Calculated properties

compound; symmetry; method; unscreened Drude plasma frequency ħω_p [eV]; lowest of the three principal unscreened plasma energies [eV]; lowest plasmon energy [eV]; −Re(ε)/Im(ε) at a wavelength of 633 nm; total solar absorptance of an opaque surface [%]; light transmittance τv of a 10 nm layer [%]
CuGa8; I4/mmm; r2SCAN meta-GGA; 9.40; 9.29; 13.87; 2.8; 9; 9